DFT results

rhombohedral Ga4 P4 S1 Zn1 (#160), at the lattice parameters of CdGa4P4S; r2SCAN meta-GGA; mean distance to the nearest neighbour: 2.374 Å; mean distance from the Zn site to its 4 nearest neighbours: 2.412 Å
tetragonal As1 Cu1 Ga2 S2 (#119), uniaxial ε_[100] = +2%, ε_⊥ = 0; HSE06 hybrid DFT; mean distance to the nearest neighbour: 2.363 Å; shortest distance from S to its first shell of neighbours: 2.347 Å
cubic Ga1 N1 Y3 (#221), uniaxial ε_[001] = +1.6%, ε_⊥ = 0; r2SCAN meta-GGA; mean distance to the nearest neighbour: 2.572 Å; shortest distance from Ga to its first shell of neighbours: 3.349 Å; longest distance from Ga to its first shell of neighbours: 3.376 Å
monoclinic Hf1 S1 Se1 (#12), at the lattice parameters of PtSSe; r2SCAN+rVV10; mean distance to the nearest neighbour: 2.550 Å; mean distance from the Hf site to its 6 nearest neighbours: 2.567 Å
orthorhombic B1 Ga1 N1 P1 (#26), at the lattice parameters of AlBNP; r2SCAN meta-GGA; mean distance to the nearest neighbour: 1.786 Å; mean distance from the Ga site to its 2 nearest neighbours: 1.980 Å
BaCaW2O8 (I-4m2), on the lattice of BaSrW2O8; HSE06 hybrid DFT; mean distance to the nearest neighbour: 1.919 Å; mean distance from the Ca site to its 8 nearest neighbours: 2.687 Å
rhombohedral S4 Sn1 V1 (#160), at the lattice parameters of SnMoS4; r2SCAN+D3(BJ); mean distance to the nearest neighbour: 2.479 Å; mean distance from the V site to its 6 nearest neighbours: 2.420 Å
trigonal Cu1 La1 Pt2 Si2 (#164), at the lattice parameters of LaPt2PdSi2; r2SCAN meta-GGA; mean distance to the nearest neighbour: 2.620 Å; mean distance from the Cu site to its 12 nearest neighbours: 2.750 Å
monoclinic Al1 Ga1 Lu2 N4 (#12), at the lattice parameters of Sc2AlGaN4; r2SCAN meta-GGA; mean distance to the nearest neighbour: 2.110 Å; mean distance from the Lu site to its 6 nearest neighbours: 2.239 Å
orthorhombic Ca1 Cd1 Cu4 O6 (#25), under biaxial strain of -3% in the (100) plane; r2SCAN meta-GGA (remark: doubtful: two programs disagree under PBEsol); mean distance to the nearest neighbour: 1.922 Å; shortest distance from Cu to its first shell of neighbours: 1.851 Å
ZnLa2 (Cmcm), on the lattice of MgLa2; GGA-PBEsol; mean distance to the nearest neighbour: 3.213 Å; mean distance from the Zn site to its 12 nearest neighbours: 3.484 Å
K2NiF4-type dicalcium silicate, shear strain of +4.5% between the [001] and [100] directions; HSE06 hybrid DFT; mean distance to the nearest neighbour: 1.941 Å; shortest distance from Si to its first shell of neighbours: 1.783 Å; longest distance from Si to its first shell of neighbours: 1.800 Å